First-principles data

When one more H atom on NiAl(110) with Al/Ni termination and 11.0 H per nm² already adsorbed (1.64 nm² surface supercell) is calculated with rev-vdW-DF2 (remark: this method missed its lab check on clean surfaces), the formation energy with H2(g) as the reference state is -0.01 eV.
When CH2CH2I(ads) on Ir(111) with an initial EtCp coverage of 1.9 per nm² (1.61 nm² surface supercell) is calculated with optB88-vdW//rev-vdW-DF2 (remark: the same calculation in rev-vdW-DF2 missed its lab check on clean surfaces), the E_f [CH4(g)/HI(g)/H2(g) reference] is 0.62 eV.
When interstitial oxygen in amorphous InGaZnO4 (site whose relaxed geometry at charge 0 is a peroxide anion, neighbors Ga at 1.95 and 2.16 Å for one O, Zn at 1.99 Å and Ga at 2.03 Å for its partner, EF at the bottom of the conduction band, ½O2 as reference) is calculated with HSE06 (relaxed in HSE06) (remark: a learned potential made the glass; not checked against measurements, and a related check on crystals missed; one site in one model; includes a lasting rearrangement of the glass), the formation energy in charge state -2 is -0.83 eV.
When interstitial oxygen near the interface between amorphous ZrO2 and the underlying amorphous Al2O3 (0.2 Å into the amorphous Al2O3 from interface 2, bonded to 1 Al + 1 O + 2 Zr at charge 0, bonded to 1 Al + 2 Zr at charge -2, Fermi level at the VBM of amorphous ZrO2, against O2 molecules) is calculated with r²SCAN (remark: one site in one model; not converged with the cell's size; not checked against measurements), the defect formation energy in charge state -2 is 3.20 eV.
We ran rev-vdW-DF2 on Cp adsorbed on Al/Cu-terminated θ-CuAl2(101) (remark: this method missed its lab check) and found that its ΔEf [CH4(g)/H2(g) reference] is 5.19 eV.
We ran DD-PBE0 on F on O's site in amorphous In-Ga-Zn oxide (In:Ga:Zn = 1:1:2) (at an O site originally bonded to Ga at 1.79 Å, Ga at 1.85 Å, Zn at 1.94 Å, Fermi level at the conduction band minimum, against ½F2 and ½O2) (remark: a learned potential made the glass; not checked against measurements; one site in one model; it settled at another place or with other bonds) and found that its formation energy in charge state +1 is -0.14 eV.
When CH3CH2C(ads) on Mo5Si3(110) with Si termination is calculated with rev-vdW-DF2 (remark: this method missed its lab check), the ΔEf [CH4(g)/H2(g) reference] is 1.88 eV.
When the SiH3SiHSiH3/NiSi(111) adsorption system (Ni/Si-terminated, 8.6 CO/nm² preadsorbed) (1.16 nm² surface supercell) is calculated with rev-vdW-DF2 (remark: this method missed its lab check on clean surfaces; the layer rearranges into a higher form than its reference, and a lower one may exist), the ΔEf [SiH4(g)/H2(g) reference] is 0.38 eV and the adsorption energy penalty vs. the clean surface (positive = weaker binding) is 1.55 eV.
When OH adsorbed on Mo(110) with a precoverage of 4.5 N(CH3)2 nm⁻² (1.12 nm² surface supercell) is calculated with rev-vdW-DF2 (remark: this method missed its lab check on clean surfaces), the ΔEf [H2O(g)/H2(g) reference] is -1.03 eV and the adsorption energy penalty vs. the clean surface (positive = weaker binding) is 0.38 eV.
When one extra water molecule, undissociated or as two hydroxyl groups, in amorphous In-Ga oxide with In:Ga = 1:5 (average over sites adjoining voids, EF set to the CBM, water-vapour reference) is calculated with DD-PBE0 (remark: a learned potential made the glass; not checked against measurements, and a related check on crystals missed; without dispersion), the defect formation energy in charge state 0, two-hydroxyl configuration is -0.73 eV and the formation energy of the undissociated molecule at charge 0 is -0.35 eV.
When adsorbed ZrF2 on the Al-terminated ZrAl3(110) slab in the D0₂₃ structure is calculated with optB88-vdW//rev-vdW-DF2 (remark: the same calculation in rev-vdW-DF2 missed its lab check), the formation energy w.r.t. Zr(s) + HF(g) + H2(g) is -4.27 eV.
We ran rev-vdW-DF2 on CH2N(ads) on Ni2Al3(10-11) with Al termination (remark: this method missed its lab check) and found that its E_f [CH4(g)/NH3(g)/H2(g) reference] is 0.16 eV.
When N occupying the oxygen site in amorphous 3:1:2 In-Ga-Zn oxide (on the oxygen site formerly bound to zinc at 1.93 and 2.22 Å and to indium at 2.17 and 2.26 Å, Fermi energy at the conduction band edge, with respect to ½N2 and ½O2) is calculated with DD-PBE0 (remark: a learned potential made the glass; not checked against measurements, and a related check on crystals missed; one site in one model; includes a lasting rearrangement of the glass), the formation energy in charge state +1 is 5.58 eV.
When SiI2N(CH3)2(ads) on the mixed Si–Ti termination of C54-TiSi2(131) (unit cell edges a < b < c) is calculated with RPBE//rev-vdW-DF2 (remark: the same calculation in rev-vdW-DF2 missed its lab check; an adsorbate has partly split; some starts fell apart, so it may be short-lived), the formation energy relative to CH4(g), NH3(g), SiH4(g), HI(g) and H2(g) is -0.38 eV.
When near-interface oxygen vacancy in a-La2O3/a-HfO2 (mixed Hf/La coordination (3 Hf, 1 La), 0.4 Å inside a-HfO2 from interface 2, EF at the top of the a-La2O3 valence band, μ set by molecular O2) is calculated with r²SCAN (remark: one site in one model; not converged with the cell's size; not checked against measurements), the defect formation energy in charge state +1 is 3.92 eV and the defect formation energy in charge state -2 is 13.70 eV.
When CH2CH2OH adsorbed on Rh(111) precovered with 1.3 hfac per nm² (1.57 nm² cell, hfac: hexafluoroacetylacetonate) is calculated with RPBE//rev-vdW-DF2 (remark: the same calculation in rev-vdW-DF2 missed its lab check on clean surfaces), the E_f [CH4(g)/H2O(g)/H2(g) reference] is 2.41 eV.